First-principles data

formula	case	functional	remark	bond dissociation energy at 0 K [eV]
reaction CdI₂(g) → CdI(g) + I(g)	-	ωB97M-V//ωB97X-D3(BJ)	not checked against measurements	2.87
gas-phase dissociation SiF3(dmp) → SiF3 + dmp	dmp: 3-dimethylaminopropyl	r²SCAN-D4//ωB97X-D3(BJ)	not checked against measurements	4.07
the gas-phase dissociation SbF5 → SbF4 + F	-	PBE0-D3(BJ)//ωB97X-D3(BJ)	not checked against measurements	4.00
the gas-phase dissociation PtI4 → PtI3 + I	-	B2GP-PLYP-D3(BJ)//ωB97X-D3(BJ)	not checked against measurements	1.29
reaction CHF₃(g) → CF₃(g) + H(g)	-	B2GP-PLYP-D3(BJ)//ωB97X-D3(BJ)	not checked against measurements	4.42
the gas-phase dissociation SOCl → SO + Cl	-	B2GP-PLYP-D3(BJ)//ωB97X-D3(BJ)	not checked against measurements	2.21
gas-phase dissociation InMe2(OiPr) → InMe(OiPr) + CH3	-	r²SCAN-D4//ωB97X-D3(BJ)	not checked against measurements	2.32
gas-phase dissociation AlF3(OMe2) → AlF3 + Me2O	-	B2GP-PLYP-D3(BJ)//ωB97X-D3(BJ)	not checked against measurements	1.54
reaction WHF(g) → WH(g) + F(g)	-	CCSD(T)//ωB97X-D3(BJ)	not checked against measurements	5.59
Zr + O dissociation channel of the isolated ZrO molecule	-	PBE0-D3(BJ)//ωB97X-D3(BJ)	not checked against measurements; a ground state's spin is unsure; an atom's spin-orbit lowering may be too small	7.75
reaction InHBr₂(g) → InHBr(g) + Br(g)	-	CCSD(T)//ωB97X-D3(BJ)	not checked against measurements	3.39
the gas-phase dissociation SiH3(nBu) → SiH3 + nBu	-	CCSD(T)//ωB97X-D3(BJ)	not checked against measurements	3.61
the gas-phase dissociation Co(CO)(NO)(PF3) → Co(CO)(NO) + PF3	-	r²SCAN-D4//ωB97X-D3(BJ)	not checked against measurements	1.66
the gas-phase dissociation AgMe → Ag + CH3	-	B2GP-PLYP-D3(BJ)//ωB97X-D3(BJ)	not checked against measurements	1.78
reaction WOCl₄(C₂H₄)(g) → WCl₄(C₂H₄)(g) + O(g)	-	B2GP-PLYP-D3(BJ)//ωB97X-D3(BJ)	not checked against measurements; a ground state's spin is unsure	5.98
reaction SnH₃Cl(g) → SnH₂Cl(g) + H(g)	-	CCSD(T)//ωB97X-D3(BJ)	not checked against measurements	3.17
reaction TaClBr₂(g) → TaClBr(g) + Br(g)	-	r²SCAN-D4//ωB97X-D3(BJ)	not checked against measurements; a ground state's spin is unsure	4.17
the gas-phase dissociation MoMeCl2 → MoCl2 + CH3	-	B2GP-PLYP-D3(BJ)//ωB97X-D3(BJ)	not checked against measurements	2.48
gas-phase dissociation BCl2(acac) → BCl(acac) + Cl	acac: acetylacetonato	ωB97M-V//ωB97X-D3(BJ)	not checked against measurements	3.37
reaction HfCl₃(NH₂)(g) → HfCl₂(NH₂)(g) + Cl(g)	-	CCSD(T)//ωB97X-D3(BJ)	not checked against measurements	5.24
gas-phase dissociation AgCl(PMe3) → Ag(PMe3) + Cl	-	r²SCAN-D4//ωB97X-D3(BJ)	not checked against measurements	4.58
the gas-phase dissociation RuCl2(OH) → RuCl(OH) + Cl	-	CCSD(T)//ωB97X-D3(BJ)	not checked against measurements; a ground state's spin is unsure	2.58
reaction Ru(CO)₃(OH₂)(g) → Ru(CO)₂(OH₂)(g) + CO(g)	-	ωB97M-V//ωB97X-D3(BJ)	not checked against measurements	1.44
reaction GaCl(PH₃)(g) → Ga(PH₃)(g) + Cl(g)	-	B2GP-PLYP-D3(BJ)//ωB97X-D3(BJ)	not checked against measurements	4.66
gas-phase dissociation Ru(CO)3(NMe3) → Ru(CO)2(NMe3) + CO	-	PBE0-D3(BJ)//ωB97X-D3(BJ)	not checked against measurements	1.80
gas-phase dissociation CoCp(CO)(NH3) → CoCp(NH3) + CO	-	r²SCAN-D4//ωB97X-D3(BJ)	not checked against measurements; a ground state's spin is unsure	1.65
the gas-phase dissociation Ru(allyl)(CO) → Ru(CO) + allyl	-	PBE0-D3(BJ)//ωB97X-D3(BJ)	not checked against measurements	2.81
gas-phase dissociation FeCpCl(CO)2 → FeCl(CO)2 + Cp	-	B2GP-PLYP-D3(BJ)//ωB97X-D3(BJ)	not checked against measurements; a ground state's spin is unsure; spin-contaminated	3.33
reaction AsFBr(g) → AsBr(g) + F(g)	-	r²SCAN-D4//ωB97X-D3(BJ)	not checked against measurements	4.35
reaction SiF₂(NiPr₂)(g) → SiF(NiPr₂)(g) + F(g)	-	r²SCAN-D4//ωB97X-D3(BJ)	not checked against measurements	4.76
gas-phase dissociation SnH2(NMe2)2 → SnH(NMe2)2 + H	-	PBE0-D3(BJ)//ωB97X-D3(BJ)	not checked against measurements	2.79
gas-phase dissociation RuCpMe(CO) → RuMe(CO) + Cp	-	B2GP-PLYP-D3(BJ)//ωB97X-D3(BJ)	not checked against measurements	4.02